At the hybrid DFT (HSE06) level, orthorhombic LaEuAg$_2$Cu$_2$Ge$_4$ in C222, No. 21 shows a magnetic moment of 0.7 μB per atom.
According to DFT-LDA, tetragonal LaNd$_2$SnO in P4/mmm, No. 123 (biaxial ε$_∥$ = +2%, (001) plane) has a magnetic moment of 1.5 μB per atom.
According to hybrid DFT (HSE06), MnGa4 in Im-3m (+1% biaxial strain in the (110) plane) (remark: not the ground state) has a magnetic moment of 0.2 μB per atom.
According to PBEsol+SOC, rhombohedral RaVF$_6$ in R$\bar{3}$m, No. 166 has a magnetic moment of 0.1 μB per atom.
At the DFT (r2SCAN) level, cubic IrMn$_7$ in Fm$\bar{3}$m, No. 225 (remark: doubtful: the cell isn't fully relaxed) shows a magnetic moment of 1.5 μB per atom.
At the DFT (r2SCAN) level, MnFe3PtNi3 in Imm2 shows a magnetic moment of 1.9 μB per atom.
According to v2-sregTM, tetragonal CoNi$_2$Ge in P4/mmm, No. 123 has a magnetic moment of 0.3 μB per atom.
At the DFT (PBEsol) level, cubic elemental iron in Fm$\bar{3}$m, No. 225 (applied [001]–[110] shear of +3.6%) shows a magnetic moment of 0.5 μB per atom. Experiment gives unstrained Fe (α, bcc) a saturation moment per atom of 2.2 μB (low temperature).